formula  system  theory  remark  Bader charge of C (with the core hole, counting its charge) [e]  adsorbate's gain of Bader electrons with the core hole (which overstates the charge transfer)
dehydrated amorphous SiO2 with strained, exposed Si sites and 1.4 free OH/nm²  C atom (bonded to 2 O and C) of intact adsorbed tBuCOOH, coverage 0.69 per nm²  r2SCAN on r2SCAN+rVV10 geometries  one small patch, and a learned potential made the glass; the surface is metastable, as it has a lower form; at best metastable, as a reacted form is lower; less sure, as electrons probably drifted into a level that the hole pulls down  0.48  0.24